Computed values

With BEEF-vdW, we obtain for monoclinic Y₄ScSiTe₅ in C2/m, monoclinic (remark: doubtful: it includes the strain energy of another functional's geometry) an enthalpy of formation of -1.25 eV/atom.
With DFT (PBEsol), we obtain for orthorhombic BeHgS₂ in Pmn2₁, orthorhombic an enthalpy of formation of -0.57 eV/atom.
With r2SCAN meta-GGA, we obtain for NiCu6 in C2/m (remark: doubtful: it includes the strain energy of another functional's geometry) an enthalpy of formation of 0.01 eV/atom.
With SevenNet-0 (machine-learned potential), we obtain for Ti3NSe in Cmcm an enthalpy of formation of -1.29 eV/atom.
Calculations on orthorhombic Co₄SiGe in Pmn2₁, orthorhombic with HSE06 hybrid DFT (remark: doubtful: it includes the strain energy of another functional's geometry) yield an enthalpy of formation of -0.10 eV/atom.
With DFT (PBEsol), we obtain for rhombohedral Pb₃CdTe₄ in R-3m, rhombohedral an enthalpy of formation of -0.34 eV/atom.
With HSE06 hybrid DFT, we obtain for cubic Ba₂UCoO₆ in Fm-3m, cubic (remark: doubtful: it includes the strain energy of another functional's geometry) an enthalpy of formation of -2.77 eV/atom.
With rMS-RPBEl, we obtain for tetragonal ScTiCo₂ in P4/mmm, tetragonal (remark: doubtful: it includes the strain energy of another functional's geometry) an enthalpy of formation of -0.45 eV/atom.